In experiments on SiC (F-43m), the band gap is 2.4 eV (3C, zincblende, 298 K). GW (G₀W₀@PBEsol) gives 3C-SiC (F-43m) a computed band gap E_g of 2.23 eV.
PBEsol gives TaTiC₂ (P4/mmm, No. 123) a computed band gap E_g of 0.00 eV.